Task: estimate the r2SCAN+rVV10 result for a single Ti atom adsorbed on the Se side of free-standing 2H Janus MoSSe monolayer (remark: the same atoms are lower as another defect; such values missed their lab check).
Answer: (+/0) CTL above the VBM 0.94 eV, (+/0) CTL below the CBM 0.73 eV, absolute (+1/0) transition level (vacuum level = 0) -4.94 eV, (0/-) CTL above the VBM 1.82 eV, (0/-) CTL below the CBM -0.16 eV and absolute (0/-1) transition level (vacuum level = 0) -4.06 eV

Task: estimate the r2SCAN with HSE06 band edges result for Ga_Dy in Dy2O3 (Ia-3) (lattice site of multiplicity 8 and Wyckoff letter a, bonded to 6 O, bond lengths averaging 2.28 Å) (remark: the host's gap may be too narrow; the carriers probably lie mostly on the host's atoms; 4f levels left out).
Answer: (0/2-) CTL above the VBM 4.65 eV and (0/2-) CTL below the CBM 0.80 eV

Q: What does r2SCAN with HSE06 band edges + a hydrogenic model with r2SCAN's band mass give for P_Ti in anatase (TiO2) (remark: the host's gap is unsure; this method missed its lab check)?
A: The (+/0) CTL above the VBM is 3.63 eV and the (+/0) CTL below the CBM is 0.00 eV.

Q: What does HSE06 give for Ti_i in As2Se3 (C2/m) (remark: a lower state may be missing; the guest may have taken a host atom's site; less sure for a partly filled d or f shell; this method missed its lab check)?
A: The (3+/2+) CTL above the VBM is 0.60 eV and the (3+/2+) CTL below the CBM is 0.42 eV.

Task: estimate the r2SCAN+rVV10 on r2SCAN geometries result for interstitial Ru in amorphous Hf2Si2O5N2 (averaged over the lowest-energy site in each cell) (remark: not checked against measurements; a learned potential made the glass; an electronic state is unsure).
Answer: (+/0) CTL above the VBM 1.74 eV and (0/-) CTL above the VBM 2.35 eV

Q: What does HSE06 give for Ru_Zr in m-ZrO2 (net magnetization 1 μB (q = -3), 0 μB (q = -4), metastable geometry for q = -3) (remark: one charge is never the lowest (negative U))?
A: The (3-/4-) CTL above the VBM is 4.68 eV and the (3-/4-) CTL below the CBM is 0.61 eV.

Task: estimate the DD-r2SCAN result for Zn_Si-H_i in Si (N↑ − N↓ equivalent to 1 μB at q = 0 and 0 μB at q = -1).
Answer: (0/-) CTL above the VBM 0.26 eV and (0/-) CTL below the CBM 0.89 eV

Q: What does HSE06 give for N on O's site in amorphous In-Ga oxide (In:Ga = 2:1) (at an O site originally bonded to Ga at 1.83 Å, In at 2.03 Å, In at 2.11 Å) (remark: a learned potential made the glass; not checked against measurements, and a related check on crystals missed; one site in one model)?
A: The (+/-) CTL above the VBM is 2.07 eV.

Q: What does r2SCAN+rVV10 give for C on Se's site in free-standing monolayer 1T-HfSe2 (remark: depends on the cell's size; a carrier spreads over the cell; such values missed their lab check)?
A: The (+/0) CTL above the VBM is -0.35 eV, the (+/0) CTL below the CBM is 1.31 eV, the absolute (+1/0) transition level (vacuum level = 0) is -6.25 eV, the (0/2-) CTL above the VBM is 0.35 eV, the (0/2-) CTL below the CBM is 0.61 eV and the absolute (0/-2) transition level (vacuum level = 0) is -5.55 eV.

Task: estimate the DD-r2SCAN result for B on Ga's site next to interstitial H in zinc-blende GaAs (F-43m) (in its lowest form at each charge).
Answer: (0/-) CTL above the VBM 0.57 eV, pressure derivative of the (0/-1) level position above the valence-band maximum -35 meV/GPa and pressure coefficient of EC − ε(0/-1) 148 meV/GPa

Q: What does r2SCAN+rVV10 give for tantalum substituting for molybdenum next to one hydrogen adatom in free-standing monolayer 2H-MoS2 (remark: the carrier is lower when delocalised; the same atoms are lower as another defect; such values missed their lab check)?
A: The (+/0) CTL above the VBM is -0.65 eV, the (+/0) CTL below the CBM is 2.42 eV and the absolute (+1/0) transition level (vacuum level = 0) is -6.81 eV.

Task: estimate the r2SCAN+rVV10+SOC result for V_Si point defect in a suspended MoSi2N4 monolayer (remark: an unsure charge correction; such values missed their lab check).
Answer: (-/2-) CTL above the VBM 1.01 eV, (-/2-) CTL below the CBM 0.90 eV and absolute (-1/-2) transition level (vacuum level = 0) -4.47 eV

Task: estimate the DD-r2SCAN result for Ta_Si in 4H-SiC (global-minimum configuration found for each charge state) (remark: not checked against measurements).
Answer: (+/0) CTL above the VBM 2.65 eV, pressure derivative of the (+1/0) level position above the valence-band maximum 8 meV/GPa and pressure coefficient of EC − ε(+1/0) -5 meV/GPa

Task: estimate the r2SCAN with HSE06 band edges result for Ru_In in Al7InN8 (Cm) (alloy with an ordered atomic arrangement) (remark: less sure for a partly filled d or f shell; a charge may not be stable; the host's gap may be too narrow).
Answer: (-/2-) CTL above the VBM 4.29 eV and (-/2-) CTL below the CBM 0.24 eV

Q: What does HSE06 give for S on W's site in free-standing monolayer WS2 (2H) under 2% biaxial compression (remark: such values missed their lab check)?
A: The (+/0) CTL above the VBM is 0.24 eV, the (+/0) CTL below the CBM is 2.31 eV, the absolute (+1/0) transition level (vacuum level = 0) is -5.79 eV, the (0/-) CTL above the VBM is 1.54 eV, the (0/-) CTL below the CBM is 1.01 eV and the absolute (0/-1) transition level (vacuum level = 0) is -4.50 eV.

Q: What does rev-vdW-DF2 give for Nb on Zr's site in free-standing monolayer 1T-ZrSe2 (remark: such values missed their lab check)?
A: The (+/0) CTL above the VBM is 0.21 eV, the (+/0) CTL below the CBM is 0.25 eV, the absolute (+1/0) transition level (vacuum level = 0) is -5.55 eV, the (0/-) CTL above the VBM is 0.48 eV, the (0/-) CTL below the CBM is -0.03 eV and the absolute (0/-1) transition level (vacuum level = 0) is -5.28 eV.

Q: What does r2SCAN+rVV10 give for Bi on Se's site in free-standing monolayer InSe (remark: such values missed their lab check)?
A: The (+/0) CTL above the VBM is -0.01 eV, the (+/0) CTL below the CBM is 2.08 eV, the absolute (+1/0) transition level (vacuum level = 0) is -6.28 eV, the (0/-) CTL above the VBM is 0.83 eV, the (0/-) CTL below the CBM is 1.24 eV and the absolute (0/-1) transition level (vacuum level = 0) is -5.44 eV.

Q: What does r2SCAN give for interstitial Bi in amorphous SiO2 (averaged over the lowest-energy site in each cell) (remark: not checked against measurements; a learned potential made the glass)?
A: The (3+/2+) CTL above the VBM is 0.52 eV, the (2+/+) CTL above the VBM is 1.58 eV, the (+/0) CTL above the VBM is 2.93 eV and the (0/-) CTL above the VBM is 5.42 eV.

Q: What does r2SCAN give for substitutional vanadium in diamond (C) (global-minimum configuration found for each charge state)?
A: The (0/-) CTL above the VBM is 2.51 eV, the pressure derivative of the (0/-1) level position above the valence-band maximum is 3 meV/GPa and the pressure coefficient of EC − ε(0/-1) is 2 meV/GPa.

Q: What does rev-vdW-DF2 give for fluorine atom replacing selenium in a free-standing GaSe monolayer (remark: such values missed their lab check)?
A: The (+/0) CTL above the VBM is 1.06 eV, the (+/0) CTL below the CBM is 0.80 eV, the absolute (+1/0) transition level (vacuum level = 0) is -4.96 eV, the (0/-) CTL above the VBM is 1.42 eV, the (0/-) CTL below the CBM is 0.44 eV and the absolute (0/-1) transition level (vacuum level = 0) is -4.60 eV.

Q: What does PBEsol on r2SCAN geometries give for interstitial Ru in organosilicate glass (SiCOH) with a CH3/Si ratio of 2/3 (averaged over the lowest-energy site in each cell) (remark: not checked against measurements; the glass is a bond-switching model)?
A: The (2+/+) CTL above the VBM is 0.95 eV, the (+/0) CTL above the VBM is 1.01 eV and the (0/-) CTL above the VBM is 4.62 eV.

Task: estimate the r2SCAN result for O_i in GaN (global-minimum configuration found for each charge state) (remark: not checked against measurements).
Answer: (0/2-) CTL above the VBM 2.15 eV, pressure derivative of the (0/-2) level position above the valence-band maximum 0 meV/GPa and pressure coefficient of EC − ε(0/-2) 36 meV/GPa

Task: estimate the HISS result for Os_Si in beta-Si3N4 (P63/m) (N↑ − N↓ equivalent to 0 μB at q = 0 and 1 μB at q = -1) (remark: this method missed its lab check).
Answer: (0/-) CTL above the VBM 3.88 eV and (0/-) CTL below the CBM 2.74 eV

Q: What does G0W0 from r2SCAN + r2SCAN relaxation energies give for Bi_Mg in MgO (remark: spin-orbit coupling matters here, and is left out; the host's gap may be too narrow; not converged with the cell's size; not checked against measurements)?
A: The (+/0) CTL above the VBM is 6.88 eV.

Q: What does DD-RSH-CAM give for Ti on Sc's site in cubic Sc2O3 (Ia-3) (on the 8a site with 6 O neighbours at a mean 2.12 Å) (remark: less sure for a partly filled d or f shell; the host's gap may be too wide; this method missed its lab check)?
A: The (+/0) CTL above the VBM is 4.26 eV, the (+/0) CTL below the CBM is 3.01 eV, the (0/-) CTL above the VBM is 6.29 eV and the (0/-) CTL below the CBM is 0.98 eV.

Q: What does r2SCAN give for an extra Tl atom in amorphous Si3N4 (mean over cells' lowest sites) (remark: not checked against measurements; a learned potential made the glass; the guest binds to a flaw of the glass in some cells; charge or spin leaves the guest in some cells; inside a band)?
A: The (2+/+) CTL above the VBM is -0.21 eV.

Q: What does DD-RSH-CAM give for interstitial Na in α-quartz GeO2 (P3121) (remark: a lower state may be missing; the host's gap may be too wide; this method missed its lab check)?
A: The (+/0) CTL above the VBM is 8.18 eV and the (+/0) CTL below the CBM is 0.49 eV.

Task: estimate the r2SCAN with HSE06 band edges result for Ti_Be in wurtzite BeO (P63mc) (remark: less sure for a partly filled d or f shell; the host's gap may be too narrow; this method missed its lab check).
Answer: (-/2-) CTL above the VBM 9.03 eV and (-/2-) CTL below the CBM 0.53 eV

Task: estimate the HSE06 result for interstitial O in amorphous In-Ga-O with an In/Ga atomic ratio of 3/1 (peroxo site (q = 0 geometry), O(1)–In 2.20/2.24 Å, O(2)–Ga 1.89 Å, O(2)–In 2.14 Å) (remark: a learned potential made the glass; not checked against measurements, and a related check on crystals missed; one site in one model).
Answer: (0/2-) CTL above the VBM 1.71 eV

Task: estimate the G0W0 from r2SCAN + r2SCAN relaxation energies result for Cu_i in α-TeO2 (P41212) (remark: a lower state may be missing; less sure for a partly filled d or f shell; a charge may not be stable; the carriers may be the host's own; the host's gap may be too narrow; a doubtful quasiparticle; not converged with the cell's size; not checked against measurements).
Answer: (3+/2+) CTL above the VBM 0.24 eV

Task: estimate the DD-RSH-CAM result for interstitial W in Ta3N5 (Cmcm) (remark: a lower state may be missing; spin-orbit coupling matters here, and is left out; less sure for a partly filled d or f shell; an unsure finite-size correction; this method missed its lab check).
Answer: (6+/4+) CTL above the VBM 1.20 eV and (6+/4+) CTL below the CBM 1.10 eV

Q: What does G0W0 from r2SCAN + r2SCAN+rVV10 relaxation energies give for interstitial N in 2H-WSe2 (P63/mmc) (remark: not converged with the cell's size; a lower state may be missing; not checked against measurements)?
A: The (+/0) CTL above the VBM is 0.10 eV.